Simulation summary

Task: estimate the TASK result for LaGeNO2 in Imma.
Answer: electron effective mass 0.55 m_e

Q: What does rMGGAC give for RbTaSI2Cl2 in C2?
A: The electron effective mass is 2.23 m_e.

Task: estimate the vdW-DF-C09 result for BaMnSO in P21/m.
Answer: electron effective mass 0.97 m_e

Q: What does HLE17 give for Ba2TlSbO6 in I4/m?
A: The electron effective mass is 0.36 m_e.

Q: What does BEEF-vdW give for SbAsOS2 in Cmc21 (remark: doubtful: it relaxed to a cell whose proportions differ from the given one's by over 8%)?
A: The electron effective mass is 0.37 m_e.

Task: estimate the r²SCAN+rVV10 result for Ba2SrMg2P4 in C2/m.
Answer: electron effective mass 0.38 m_e

Q: What does PBEsol give for BeHgS2 in Cm?
A: The electron effective mass is 0.19 m_e.

Q: What does EV93 give for BiSbF6 in Amm2?
A: The electron effective mass is 1.07 m_e.

Task: estimate the rVV10 result for Sb2Se3S in Cm.
Answer: electron effective mass 0.22 m_e

Task: estimate the TASK result for Cs2Rb2Li2BiSb in Pm.
Answer: electron effective mass 0.28 m_e

Task: estimate the PBEsol result for TlIn3H4Se4 in P1.
Answer: electron effective mass 0.22 m_e

Q: What does r²SCAN+rVV10+SOC give for Zn4SSe2Te in I-42m?
A: The electron effective mass is 0.13 m_e.